{"compound": "Al4PAs3", "space_group": "P3m1", "method": "DFT-r2SCAN", "lowest optical-branch frequency at the BZ center (negative for an imaginary mode) [cm-1]": 63.42, "orientation-averaged phonon thermal conductivity at 300 K [W/(m·K)]": 56.18, "κ_lat ⊥ c at 300 K [W/(m·K)]": 63.68, "κ_L along the c axis at 300 K [W/(m·K)]": 41.19, "directionally averaged lattice thermal conductivity at 300 K without isotope scattering [W/(m·K)]": 56.18}